Computed values

Task: estimate the DFT (PBE) result for tetragonal NiCuAl (I4mm).
Answer: average DOS within approximately ±0.2 eV of the Fermi level 0.468 states/eV per atom and average Fermi velocity 6.277 10⁵ m/s

Task: estimate the DFT (PBEsol) result for orthorhombic FePtB<sub>2</sub> (Pmc2<sub>1</sub>) (remark: doubtful: the average over energy may be far from the value at the Fermi level itself, and can even change the other way).
Answer: average DOS within approximately ±0.2 eV of the Fermi level 0.433 states/eV per atom

Q: What does r2SCAN meta-GGA give for PdAu (R-3m) (+2.25% biaxial strain in the (10-10) plane, other dimensions held)?
A: The average DOS within approximately ±0.2 eV of the Fermi level is 0.585 states/eV per atom and the average Fermi velocity is 5.452 10⁵ m/s.

Task: estimate the DFT (PBEsol) result for tetragonal Ba<sub>2</sub>TiTaO<sub>6</sub> (P4/mmm) ((100) biaxial strain, ε = -1.2%).
Answer: average DOS within approximately ±0.2 eV of the Fermi level 0.204 states/eV per atom, energy relative to the unstrained structure 4.926 meV/atom and direction-averaged in-plane stress σ<sub>ip</sub> (positive for tension) -4.893 GPa

Q: What does DFT-LDA give for hexagonal Hf<sub>2</sub>Zr<sub>3</sub>Pb (P-6m2) (fixed Hf<sub>2</sub>Zr<sub>3</sub>Ga cell)?
A: The average DOS within approximately ±0.2 eV of the Fermi level is 0.734 states/eV per atom.

Task: estimate the DFT (PBEsol) result for cubic Fe<sub>7</sub>Co (Im-3m) ((001) biaxial strain, ε = +1.2%).
Answer: average DOS within approximately ±0.2 eV of the Fermi level 0.835 states/eV per atom, spin polarisation near the Fermi level 28.46 %, largest local spin magnetic moment μ<sub>spin</sub> 2.375 μ_B and direction-averaged in-plane stress σ<sub>ip</sub> (positive for tension) 3.831 GPa

Task: estimate the r2SCAN meta-GGA result for rhombohedral InAlNSb (R3m) ((0001) in-plane biaxial strain of +2%, no out-of-plane cell relaxation).
Answer: average DOS within approximately ±0.2 eV of the Fermi level 0.200 states/eV per atom

Q: What does WC give for rhombohedral ordered HgS<sub>0.6</sub>Se<sub>0.4</sub> (R-3m) (fixed Pb<sub>5</sub>S<sub>3</sub>Se<sub>2</sub> cell) (remark: doubtful)?
A: The average DOS within approximately ±0.2 eV of the Fermi level is 0.409 states/eV per atom.